DFT results

compound & space group & method & result \\
\hline
HfZr2Ni3PdAs4 & Pm & r²SCAN & minimum nickel–arsenic bond distance d_min 2.38 Å; minimum palladium–arsenic bond distance d_min 2.48 Å; minimum hafnium–arsenic bond distance d_min 2.59 Å; minimum zirconium–arsenic bond distance d_min 2.72 Å \\
monoclinic CsPdP2O7 & C2, No. 5 & r²SCAN & energy above hull (E_hull) 28 meV atom⁻¹; crystal binding energy relative to isolated atoms 4.80 eV/atom; crystallographic density Dx 3.49 g/cc \\
tetragonal Zn2GaAl9 & P4/mmm, No. 123 & r²SCAN & electron occupation of the 3d subshell per zinc atom 9.9; Zn 3d-band center vs. EF (occupied states) -7.95 eV; electron occupation of the 4s subshell per gallium atom 1.1; Ga 4s-band center vs. EF (occupied states) -5.89 eV; electron occupation of the 4p subshell per gallium atom 2.2; Ga 4p-band center vs. EF (occupied states) -4.41 eV \\
tetragonal TbNi4P2 & P42/mnm, No. 136 & r²SCAN & absorption cross section per particle volume (C_abs/V) for a small sphere immersed in water, 400 to 700 nm 21 μm²/μm³; absorption cross section per particle volume (C_abs/V) for a small sphere immersed in water, 700 to 1350 nm 6.4 μm²/μm³ \\